Calculations on an O atom (bonded to 1 In, 1 Ga and 1 Zn; 3.13 Å from the defect) at an O vacancy holding two H (charge +2; as one H on metal and a hydroxyl; the missing O was bonded to 2 In and 2 Zn; nearest metals Zn at 1.9 Å, Zn at 2.0 Å, In at 2.3 Å, In at 2.7 Å and Ga at 3.5 Å) in amorphous InGaZnO4 with a low mass density of 5.24 g cm⁻³ with HSE06 on r2SCAN geometries (remark: such values missed their lab check; a learned potential made the glass) yield a ¹⁷O quadrupole coupling constant (C_Q) of 6.15 MHz.